Crystal; Case; Functional; Remark; Shortest axis of the pseudocubic unit cell [Å]; Median of the three pseudocubic lattice parameters [Å]; Length of the longest pseudocubic cell edge [Å]
HfO2 with the monoclinic P21/c structure, Mg acceptors on 6.25% of the cation sublattice, O-site vacancies (3.12%) providing charge compensation; 0% biaxial strain relative to the polar phase's (001) plane, lowest-energy orientation for this phase, one Hf30Mg2O62 SQS cell; DFT (r2SCAN); not checked against measurements; 5.035; 5.220; 5.281
Hf0.5Zr0.5O2 with the monoclinic P21/c structure, Ba acceptors on 3.12% of the cation sublattice, O-site vacancies (1.56%) providing charge compensation; +1% biaxial strain relative to the polar phase's (001) plane, lowest-energy orientation for this phase, one Zr16Hf15BaO63 SQS cell; DFT (PBEsol); not checked against measurements; 5.088; 5.245; 5.315